DFT results

crystal  system  theory  remark  out-of-plane polar cation–anion displacement in cation layer 1 [Å]  out-of-plane polar cation–anion displacement in cation layer 2 [Å]  out-of-plane polar cation–anion displacement in cation layer 3 [Å]  out-of-plane polar cation–anion displacement in cation layer 4 [Å]  out-of-plane polar cation–anion displacement in cation layer 5 [Å]  out-of-plane polar cation–anion displacement in cation layer 6 [Å]
MFM capacitor at V = 0 (film: Pca21 ZrO2 (111), both electrodes: Ti (0001))  6 cation planes thick, hcp Ti strained to fit the film, single domain, polarization counted from cubic fluorite, planes counted from the interface that the polarization points away from  r²SCAN+rVV10  not checked against measurements; the electrode is strained by up to 7.4%; an electrode reconstructed; an interface reacted  0.20  0.18  0.18  0.18  0.18  -0.16
short-circuited thin-film capacitor of (001)-oriented P4mm PbZr0.5Ti0.5O3 contacted by the NbO2 planes of two SrNbO3(001) electrodes  17 cation planes thick, ending in PbO, ordered alloy, cubic perovskite SrNbO3 strained to fit the film, abrupt single-domain model, planes counted from the interface that the polarization points away from  r²SCAN+rVV10  not checked against measurements  0.47  0.35  0.48  0.36  0.48  0.35
slab of Pca2_1 Hf0.5Zr0.5O2(111) in contact on both sides with the N face of short-circuited VN(111) electrodes  6 cation planes thick, ordered alloy, rock-salt VN strained to fit the film, abrupt single-domain model, polarization counted from cubic fluorite, planes counted from the interface that the polarization points away from  r²SCAN+rVV10  not checked against measurements; the electrode is strained by up to 6.9%; an electrode reconstructed  0.13  0.16  0.16  0.16  0.15  0.20
short-circuited TiB2/wz-Al0.75Sc0.25N/TiB2 heterostructure (B-terminated electrodes, all layers (0001)-oriented)  8 cation planes thick, ordered alloy with zigzag chains of the rarer cation, AlB2-type TiB2 strained to fit the film, abrupt single-domain model, planes counted from the interface that the polarization points away from  r²SCAN+rVV10  not checked against measurements; the electrode is strained by up to 6.8%  0.51  0.59  0.58  0.58  0.58  0.58